{"compound": "amorphous phase of In-Ga-Zn-O with 1:3:6 cation stoichiometry", "system": "O atom (bonded to 1 Ga and 3 Zn; 3.28 Å from the defect) at interstitial H (charge -1; as a hydroxyl; nearest metals Zn at 2.4 Å, Zn at 2.5 Å, Ga at 2.8 Å, Ga at 2.9 Å and Zn at 2.9 Å)", "method": "r²SCAN", "remark": "not checked against measurements; a learned potential made the glass; it may ionize in a larger cell; metals trap two of the electrons, and in HSE06 such forms are almost never as stable as charge +1; without the cell's charged background, about 0.2 eV higher per unit of positive charge; with the core hole its sign may differ", "initial-state O 1s binding-energy shift (relative to its element's mean in the defect-free film) [eV]": -0.20, "initial-state O 1s binding-energy shift (relative to the same atom without the defect) [eV]": -0.29}
{"compound": "ZrO₂:Al,Mo (12.5 and 6.25 cat%, respectively) in the monoclinic P21/c phase", "system": "stress-free, Zr₂₆Al₄Mo₂O₆₄ SQS supercell, one configuration", "method": "HSE", "remark": "not checked against measurements; the monoclinic phase is strongly distorted", "mean optical permittivity": 4.47}
{"compound": "2H-MoSe2 (P63/mmc) with N on 1.56% of the Se sites (5.0×10²⁰ cm⁻³)", "system": "bulk layered crystal, periodic array of neutral dopants, at the undoped r2SCAN+rVV10 lattice", "method": "r²SCAN+rVV10", "remark": "not checked against measurements", "mean linear lattice strain if the cell were freed [%]": -0.145, "lattice strain along c if the cell were freed [%]": -0.103, "lattice strain perpendicular to c if the cell were freed [%]": -0.165, "linear lattice strain per dopant density [Å³]": -2.87, "computed change in the band gap from the dopants' lattice strain alone [eV]": -0.002}
{"compound": "single copper adatom on the (110) surface of tungsten whose outermost layer is 25 at.% copper", "method": "GGA-PBEsol", "remark": "not checked against measurements; the added element's arrangement is assumed", "hopping diffusion barrier in the easiest direction [eV]": 0.452, "barrier for exchange with a surface atom [eV]": 0.792}
{"compound": "adsorbed H₂ on bare Ru(0001)", "system": "adsorbed as the whole molecule, 0.99 per square nanometre", "method": "vdW-DF2", "remark": "the same calculation in r2SCAN+rVV10 missed its lab check; partly dissociated, with a bond stretched by over 18%; at best metastable, as a reacted form is lower in r2SCAN+rVV10", "adsorption energy (negative if bound) [eV]": -0.17}
{"compound": "Pd₂Be intermetallic", "space_group": "I4/mmm, No. 139", "system": "(111) surface orientation, [11̄0] transport direction, no grain boundaries, purely diffuse surface scattering", "method": "r²SCAN + a Boltzmann size-effect model", "remark": "not checked against measurements; its bulk resistivity comes from a calculation that missed its lab check", "square-wire resistivity at 295 K (5 nm wide) [μΩ cm]": 21.5, "square-wire resistivity at 295 K (10 nm wide) [μΩ cm]": 12.3, "square-wire resistivity at 295 K (20 nm wide) [μΩ cm]": 7.58}
{"compound": "amorphous phase of In-Ga-Zn-O with 4:1:1 cation stoichiometry", "system": "O atom (bonded to 3 In and 1 Ga; 3.75 Å from the defect) at an O vacancy holding one H (charge +1; as H on metal; the missing O was bonded to 3 In and 1 Zn; nearest metals In at 2.0 Å, In at 2.2 Å, Zn at 2.3 Å, In at 2.4 Å and Zn at 3.2 Å)", "method": "r²SCAN", "remark": "not checked against measurements; a learned potential made the glass; without the cell's charged background, about 0.2 eV higher per unit of positive charge; with the core hole its sign may differ", "initial-state O 1s binding-energy shift (relative to its element's mean in the defect-free film) [eV]": 0.57, "initial-state O 1s binding-energy shift (relative to the same atom without the defect) [eV]": -0.03}
{"compound": "amorphous Al₂O₃ surface bearing 7.2 OH groups per nm²", "system": "reaction O-H* + HfCl4 → O-HfCl3* + HCl at a full inhibitor layer of (dimethylamino)trimethylsilane (bound by SiMe3(NMe2) + H* → SiC3H9* + C2H7N; 2.7 per nm²), less one molecule per cell,, 1.11 nm² supercell", "method": "r²SCAN+rVV10", "remark": "one patch of a glass that a learned potential made; the slab has a lower form", "reacting H-Cl distance at the transition state [Å]": 1.37, "reacting Hf-O distance at the transition state (shorter of two) [Å]": 2.02, "reacting Hf-O distance at the transition state (longer of two) [Å]": 2.31, "reacting O-H distance at the transition state [Å]": 1.52, "reacting Hf-Cl distance at the transition state [Å]": 2.93}
{"compound": "a-SiO₂ surface, OH coverage 4.1 nm⁻²", "system": "etch step (*O)SiF3 + HCl(g) → *OH + SiClF3(g) (HCl breaking the last Si-O back bond; once the site has reacted with 1 HF), Si site with initial d(Si–F) = 1.56, 1.57, 1.57 Å and d(Si–O) = 1.59 Å, 1.45 nm² supercell", "method": "r²SCAN+rVV10", "remark": "this method missed its lab check on barriers; one patch of a glass that a learned potential made; one site of one small amorphous model; the surface is metastable, as it has a lower form", "activation barrier (from the adsorbed state) [eV]": 1.28, "transition-state energy (relative to the separated reactants) [eV]": 0.93, "reverse barrier (from the adsorbed products) [eV]": 0.89}
{"compound": "the Σ25 (430)[001] symmetric tilt grain boundary in rock-salt MgO", "method": "r²SCAN", "remark": "may depend on the cell's size", "shortest Mg-Mg distance [Å]": 2.69, "shortest Mg-O distance [Å]": 1.93, "shortest O-O distance [Å]": 2.71}
{"compound": "4H-silicon carbide", "system": "nitrogen interstitial, 4H polytype, charge +2, spin 1/2, about Cs symmetry, nucleus: N with 1 C at 1.27 Å and 2 Si at 1.84 Å, part of the defect and with the most spin", "method": "HSE", "principal ¹⁴N hyperfine value (smallest in size) [MHz]": -5.14, "principal ¹⁴N hyperfine value (middle in size) [MHz]": -6.10, "principal ¹⁴N hyperfine value (largest in size) [MHz]": 75.1, "core-polarization part of the isotropic ¹⁴N hyperfine coupling [MHz]": -27.5}
{"compound": "molybdenum", "space_group": "Im3̄m, No. 229", "system": "In on Mo's site at the 1/2⟨111⟩ edge dislocation, b = 1/2⟨111⟩, line direction ⟨112⟩, slip plane (110), defect spacing of 7.7 Å along the line", "method": "GGA-PBEsol", "distance from In to its nearest atom (at the core) [Å]": 2.77, "Löwdin charge of In (at the core) [e]": -0.81, "distance of its best site from the core's centre [Å]": 1.8, "excess Voronoi volume of its best site in the clean core [%]": 15.5}
{"compound": "RuAl", "space_group": "Pm-3m", "system": "free-standing 1.05 nm thick (110) film, 5 atomic layers, with 7.9 Cl atoms/nm² adsorbed in an ordered layer on the top face", "method": "PBEsol on rescaled r²SCAN geometries", "remark": "functionals differ widely on its moments", "largest atomic magnetic moment [μB]": 0.00}
{"compound": "β-silicon nitride", "space_group": "P6₃/m, No. 176", "system": "carbon interstitial, μ_tot(q = -3) = 1 μB, μ_tot(q = -4) = 0 μB, q = -3 in a metastable atomic configuration", "method": "DD-r²SCAN", "remark": "one charge is never the lowest (negative U); the same atoms are lower as another defect; an unsure charge correction; such barriers missed their lab check, and real ones can be far lower", "classical capture barrier from the configuration-coordinate curves (electron capture at charge -3) [eV]": 0.05, "Marcus capture barrier (electron capture at charge -3) [eV]": 0.10, "Marcus capture barrier (hole capture at charge -4) [eV]": 1.61}
{"compound": "low-density a-InGaZnO₄ (ρ = 5.53 g/cm³)", "system": "Zn atom (neighbours O at 1.86, 1.88 and 1.89 Å; nearest metal Ga at 2.94 Å; 3.48 Å from the defect) at interstitial H (charge +1; as a hydroxyl; nearest metals Ga at 2.4 Å, In at 2.7 Å, Ga at 2.8 Å, Zn at 2.9 Å and In at 3.5 Å)", "method": "r²SCAN", "remark": "such values missed their lab check; a learned potential made the glass", "quadrupole coupling C_Q of ⁶⁷Zn [MHz]": 55.6, "field-gradient asymmetry η": 0.19}
{"compound": "reaction Al(N(CH3)2)I* → AlI* + N(CH3)2* on Al-terminated θ-CuAl2(001)", "method": "harmonic transition-state theory on optB88-vdW//rev-vdW-DF2", "remark": "the same calculation in rev-vdW-DF2 missed its lab check on barriers", "log10 of the forward rate constant in s⁻¹ (200 °C)": 3.4, "log10 of the forward rate constant in s⁻¹ (300 °C)": 5.2, "log10 of the forward rate constant in s⁻¹ (400 °C)": 6.6, "log10 of the backward rate constant in s⁻¹ (300 °C, per site at unit coverages)": 10.3}
{"compound": "isolated neutral Fe–Ga atom pair", "system": "lowest electronic state found, head-on collision, vs. center-of-mass energy", "method": "scalar-relativistic r²SCAN", "remark": "not checked against measurements", "distance of closest approach (at 1000 eV) [Å]": 0.535, "distance of closest approach (at 3000 eV) [Å]": 0.3807}
{"compound": "zinc-blende SiGe", "system": "rhenium substituting for silicon, alloy with ordered site occupancy, spin-only moment 1 μ_B at charge state 0, 0 μ_B at charge state -1", "method": "r²SCAN", "mass-weighted displacement ΔQ between the charge states (0/-1) [amu^½ Å]": 0.72, "largest displacement of an atom between the charge states (0/-1) [Å]": 0.03}
{"compound": "oxygen vacancy near the a-HfO₂/a-InGaZnO₄ interface", "system": "5.6 Å into the amorphous HfO2 from interface 2, total charge +2, reaction: H in the O vacancy + H on a nearby anion → the vacancy + H2", "method": "r²SCAN", "remark": "one path at one site in one model; the H2 is bound to the site; an end point may not be fully relaxed; may include a change elsewhere in the stack; the path dips below its end; not checked against measurements", "reverse barrier [eV]": 0.74}
{"compound": "wurtzite gallium nitride", "system": "manganese substituting for gallium, charge +2, spin 1, about C3v symmetry, nucleus: Mn with 4 N at 1.81 Å, part of the defect and with the most spin", "method": "r²SCAN on HSE06 geometries", "remark": "not checked against measurements", "quadrupole coupling eQVzz/h of ⁵⁵Mn [MHz]": 4.08}
{"compound": "SrHgPb intermetallic", "space_group": "P6₃mc, No. 186", "system": "crystal structure from r2SCAN", "method": "r²SCAN + spin-orbit coupling + Boltzmann transport with a constant mean free path", "remark": "the same calculation in r2SCAN missed its lab check", "ordinary weak-field Hall coefficient at 295 K (negative if electron-like) (field along a) [×10⁻¹⁰ m³/C]": -61.7, "ordinary weak-field Hall coefficient at 295 K (negative if electron-like) (field along c) [×10⁻¹⁰ m³/C]": -57.3, "ordinary weak-field Hall coefficient at 295 K (negative if electron-like) (averaged over directions) [×10⁻¹⁰ m³/C]": -60.2}
{"compound": "Ni in place of one Nb atom 1.2 Å below the Si-terminated NbSi2(10-12) surface", "method": "rev-vdW-DF2", "remark": "this method missed its lab check on pure metals", "substitution energy (Ni taken from ferromagnetic solid Ni, Nb returned to solid Nb) [eV]": 0.91, "segregation energy (from the like site 4.1 Å deep, negative if this site is favored) [eV]": -1.45}
{"compound": "complexation equilibrium [Pd(H₂O)₄]²⁺ + C₂H₂N₃⁻ ⇌ [Pd(C₂H₃N₃)(OH)(H₂O)₂]⁺ + H₂O in water", "system": "ligand, in any protonation state: 1,2,4-triazole", "method": "r²SCAN-D4/SMD//B3LYP-D4 with no outer waters", "remark": "the same calculation in ωB97M-V/SMD missed its lab check; the method's mean absolute error on like measurements is 8.8 log units", "log10 of the binding constant at 25 °C": 26.9}
{"compound": "tetragonal germanium dioxide", "system": "hydrogen interstitial paired with gallium substituting for germanium, charge 0, C1 symmetry, local vibrational mode: the 2nd highest of 3, a bend or wag of H across its bond to O", "method": "r²SCAN", "harmonic wavenumber [cm-1]": 1274, "harmonic wavenumber (D in place of the defect's H) [cm-1]": 928, "harmonic wavenumber (¹⁸O in place of ¹⁶O at an O 0.98 Å from the defect's H) [cm-1]": 1272}
{"compound": "electron-impact cracking of Ni(OH)₂ gas to Ni(OH)⁺ + OH + 2e⁻", "method": "ωB97M-V//ωB97X-D3(BJ)", "remark": "not checked against measurements", "thermochemical threshold energy at 0 K [eV]": 12.38}
{"compound": "anatase TiO2 with 1 Hf for Ti in 16 formula units", "system": "stress-free", "method": "DFT-LDA", "remark": "the same calculation in r2SCAN+rVV10 missed its lab check; these methods wrongly put other TiO2 phases below rutile", "energy relative to the rutile phase [meV per formula unit]": -33.6}
{"compound": "a shorted capacitor of polar (Pca21) Hf0.5Zr0.5O2 (001) between RuAl(110) electrodes", "system": "8 cation planes thick, ordered alloy, CsCl-type RuAl strained to fit the film, abrupt single-domain model, polarization counted from cubic fluorite", "method": "PBEsol on r²SCAN+rVV10 geometries", "remark": "the same calculation in HSE06 missed its lab check", "electron barrier (interface that the polarization points away from) [eV]": 1.45, "electron barrier (interface that the polarization points toward) [eV]": 1.33, "hole barrier (interface that the polarization points away from) [eV]": 2.60, "hole barrier (interface that the polarization points toward) [eV]": 2.72}
{"compound": "dissociation step *Ir(CH₂CCH₂)(CO)₃ → *Ir(CO)₃ + *CH₂CCH₂ on the (211) facet of Ir", "method": "RPBE//rev-vdW-DF2", "activation barrier from the adsorbed reactant [eV]": 0.37}
{"compound": "ZrIn2", "space_group": "I41/amd", "system": "r2SCAN structure", "method": "LAK + Boltzmann transport with a constant mean free path", "remark": "not checked against measurements", "transverse orbital magnetoresistance Δρ/ρ (averaged over three axes, with field times mean free path at 100 T nm) [%]": 2.9, "transverse orbital magnetoresistance Δρ/ρ (averaged over three axes, with field times mean free path at 1000 T nm) [%]": 61, "longitudinal orbital magnetoresistance Δρ/ρ (averaged over three axes, with field times mean free path at 100 T nm) [%]": 1.3, "longitudinal orbital magnetoresistance Δρ/ρ (averaged over three axes, with field times mean free path at 1000 T nm) [%]": 28}
{"compound": "reaction Ti(CH3NCH2)(N(CH3)2)2(Cp)* → Ti(N(CH3)2)2(Cp)* + CH3NCH2* on Si-terminated C49-TiSi2(021) (axes a < c < b)", "method": "optB88-vdW//rev-vdW-DF2", "remark": "this method puts whole depositions too far uphill", "reaction energy (each species adsorbed separately) [eV]": -0.74}
{"compound": "gold", "space_group": "Fm3̄m, No. 225", "system": "hydrogen interstitial, lowest-energy site, H referenced to gas-phase H₂", "method": "PBEsol on rescaled r²SCAN geometries", "solution energy (without zero-point energy) [eV]": 0.71, "solution energy (with zero-point energy from r2SCAN) [eV]": 0.71}
{"compound": "Zr at the Cu(111)/Ru(0001) coincidence interface", "system": "0.72 nm² of interface per solute atom, supercell with 13:12 surface cells, rotation angle 16.1°, in-plane strains in Ru of -2.7% and -2.7%", "method": "r²SCAN", "remark": "not checked against measurements; an idealized interface, with no sites tried inside the Ru; the conductor would break within itself first", "free-surface segregation energy from a substitutional site in bulk Cu (negative if bound) (solute on the Ru fracture surface) [eV]": -1.03}